aluminum antimonide [F4̄3m], aluminum recoil atom, bonded to 4 Sb, 144-atom cell at 0 K, kicked about 3° off [110], 38° from pointing at a bonded neighbour, on a line that passes 0.2 Å from the Al atom 4.4 Å ahead / r2SCAN molecular dynamics / maximum excursion d_max of the primary knock-on atom (PKA) following a recoil of 6.91 eV: 3.11 Å / maximum excursion d_max of the primary knock-on atom (PKA) following a recoil of 8.29 eV: 3.44 Å / maximum excursion d_max of the primary knock-on atom (PKA) following a recoil of 9.95 eV: 5.62 Å / maximum excursion d_max of the primary knock-on atom (PKA) following a recoil of 10.9 eV: 5.86 Å / maximum excursion d_max of the primary knock-on atom (PKA) following a recoil of 11.9 eV: 7.13 Å / maximum excursion d_max of the primary knock-on atom (PKA) following a recoil of 14.3 eV: 6.11 Å
aluminum arsenide [F4̄3m], arsenic recoil atom, bonded to 4 Al, 144-atom cell at 0 K, kicked about 3° off [111], 68° from pointing at a bonded neighbour, on a line that passes 2.1 Å from the Al atom 4.2 Å ahead / r2SCAN molecular dynamics / maximum excursion d_max of the primary knock-on atom (PKA) following a recoil of 6.91 eV: 2.06 Å / maximum excursion d_max of the primary knock-on atom (PKA) following a recoil of 8.29 eV: 2.28 Å / maximum excursion d_max of the primary knock-on atom (PKA) following a recoil of 9.95 eV: 2.56 Å / maximum excursion d_max of the primary knock-on atom (PKA) following a recoil of 11.9 eV: 3.14 Å / maximum excursion d_max of the primary knock-on atom (PKA) following a recoil of 13.1 eV: 3.92 Å / maximum excursion d_max of the primary knock-on atom (PKA) following a recoil of 14.3 eV: 5.48 Å